First-principles data

| crystal | space group | case | theory | remark | (4−/5−) defect level above the top of the valence band [eV] | (4−/5−) defect level below the bottom of the conduction band [eV] |
|---|---|---|---|---|---|---|
| rutile MgF2 | P42/mnm | As on Mg's site | DD-RSH-CAM | an unsure finite-size correction; a charge may not be stable; the host's gap may be too wide | 13.07 | 1.14 |